Calculated properties

Within r2SCAN, Pb3NiCa (No. 221) is found to have a net moment of 0.0 μB per atom.
Within r2SCAN, BeSbAs (No. 92) is found to have a net moment of 0.0 μB per atom.
NaNiCrP2O8 (No. 8) was studied in r2SCAN+U, where its net moment equals 0.0 μB per atom.
InBiO2 (No. 63) was studied in r2SCAN+rVV10, where its net moment equals 0.0 μB per atom.
Within r2SCAN, TiZr2Sc5N8 (No. 166) is found to have a net moment of 0.0 μB per atom.
ThYO2N (No. 156) was studied in r2SCAN, where its net moment equals 0.0 μB per atom.
Within r2SCAN+rVV10, ordered MgTe0.25Se0.75 (No. 160) is found to have a net moment of 0.0 μB per atom.
Within r2SCAN+U, V3Nb3O8 (No. 31) is found to have a net moment of 0.0 μB per atom.
ScSbTe3 (No. 160) was studied in r2SCAN, where its net moment equals 0.0 μB per atom.
Mo3N2 (No. 166) was studied in vdW-DF-cx, where its net moment equals 0.0 μB per atom.
Within PBEsol, Mo6Nb5Hf (No. 164) is found to have a net moment of 0.0 μB per atom.
Within r2SCAN, AlSc2LuLa4O12 (No. 2) is found to have a net moment of 0.0 μB per atom.
Mo2ScSiS7 (No. 149) was studied in r2SCAN, where its net moment equals 0.0 μB per atom.
Within r2SCAN, VMg2CO2 (No. 139) is found to have a net moment of 0.0 μB per atom.
LiSrBeSi (Cmcm) was studied in r2SCAN+rVV10, where its net moment equals 0.0 μB per atom.
Within r2SCAN0, Cs3Ba2W2O12As (No. 2) is found to have a net moment of 0.0 μB per atom.
Within r2SCAN+rVV10, SnLa2O (No. 129) is found to have a net moment of 0.0 μB per atom.
TaZrC2 (No. 129) was studied in r2SCAN, where its net moment equals 0.0 μB per atom.
Within r2SCAN+U, BaFe2O4 (P63) is found to have a net moment of 0.0 μB per atom.
NiY3LaTe4 (No. 160) was studied in r2SCAN, where its net moment equals 0.0 μB per atom.
CoHf4Si (No. 124) was studied in r2SCAN (remark: the magnetic order is undecided), where its net moment equals 0.0 μB per atom.
Within r2SCAN, Zn2Ti4O (No. 12) is found to have a net moment of 0.0 μB per atom.
NbCoGe (Pnma) was studied in r2SCAN (remark: the magnetic order is undecided), where its net moment equals 0.0 μB per atom.
TaNb8O (Immm) was studied in r2SCAN, where its net moment equals 0.0 μB per atom.